vacancy-compensated HfO2:Al (space group Pca21, 12.5 at.% Al on a cation basis, 3.12% of O sites empty, dopants filling neighboring cation planes ⊥ c in turn), Hf28Al4O62 cell at its equilibrium lattice parameters / r2SCAN+rVV10 / density: 9.691 g/cm³ / effective polar phonon frequency: 298 cm-1
(Y, Ta)-codoped t-Hf0.5Zr0.5O2 (P42/nmc) with dopants on 3.12% and 3.12% of cation sites, respectively, zero external stress, random alloy modelled by one Hf15Zr15YTaO64 SQS / r2SCAN+rVV10 / density: 8.301 g/cm³ / effective polar phonon frequency: 141 cm-1
polar orthorhombic (Pca21) Hf0.5Zr0.5O2 with Gd on 6.25% of the cation sites and Ta on 6.25% of the cation sites, stress-free, one quasi-random Hf14Zr14Gd2Ta2O64 cell / r2SCAN+rVV10 / density: 8.415 g/cm³ / effective polar phonon frequency: 302 cm-1
Sr-doped m-ZrO2 (P21/c), 3.12 cat% Sr, with 1.56% compensating O vacancies, film constrained in plane to the (001) net of the polar phase, biaxially strained by -3%, own lowest-energy orientation, alloy modeled by one Zr31SrO63 SQS / r2SCAN+rVV10 / density: 6.022 g/cm³ / effective polar phonon frequency: 366 cm-1
wurtzite-type GaN with calcium substituted on 12.5% and tin on 12.5% of the cation sites, zero external stress, random alloy modelled by one Ga36Ca6Sn6N48 SQS / r2SCAN+rVV10 / density: 5.743 g/cm³ / effective polar phonon frequency (perpendicular to c): 503 cm-1 / effective polar phonon frequency (along c): 473 cm-1
solid In(dmap)2Cl, molecular crystal, sp. gr. P-1, Z(primitive) = 2, assumed isotypic with the Ga analogue / rev-vdW-DF2 / density: 1.580 g/cm³
wurtzite-type GaN with calcium substituted on 8.33% and zirconium on 8.33% of the cation sites, (0001) layer biaxially strained by -2%, one Ga40Ca4Zr4N48 quasirandom cell, no configurational averaging / r2SCAN+rVV10 / density: 5.862 g/cm³ / effective polar phonon frequency (perpendicular to c): 544 cm-1 / effective polar phonon frequency (along c): 493 cm-1
tetragonal (P42/nmc) Hf0.5Zr0.5O2:Ba with Ba at a cation-site fraction of 3.12% and compensating V_O at an O-site fraction of 1.56%, film constrained in plane to the (111) net of the polar phase, biaxially strained by -3%, own lowest-energy orientation, alloy modeled by one Zr16Hf15BaO63 SQS / r2SCAN+rVV10 (remark: the tetragonal cell is distorted, and is tetragonal only on average) / density: 7.951 g/cm³ / effective polar phonon frequency: 255 cm-1
(Sc, Ta)-codoped t-ZrO2 (P42/nmc) with dopants on 3.12% and 3.12% of cation sites, respectively, zero external stress, random alloy modelled by one Zr30ScTaO64 SQS / r2SCAN+rVV10 / density: 6.176 g/cm³ / effective polar phonon frequency: 184 cm-1
monoclinic P21/c phase of HfO2 with 6.25 cat.% La, a compensating O-vacancy site fraction of 1.56% and an uncompensated one of 1.56%, zero external stress, random alloy modelled by one Hf30La2O62 SQS / r2SCAN+rVV10 / density: 9.916 g/cm³ / effective polar phonon frequency: 331 cm-1
Si2Zr (Cmcm), randomly distributed Si vacancies, Si-site fraction 18%, overall site fraction 11.8/100 / GGA-PBEsol / density: 4.79 g/cm³ / volume change from the perfect crystal with as many sites (uncertain by 0.5 points or more): -2.6 %
tetragonal (P42/nmc) ZrO2 with Gd on 12.5% of the cation sites and Ta on 12.5% of the cation sites, stress-free, one quasi-random Zr24Gd4Ta4O64 cell / r2SCAN+rVV10 / density: 6.925 g/cm³ / effective polar phonon frequency: 239 cm-1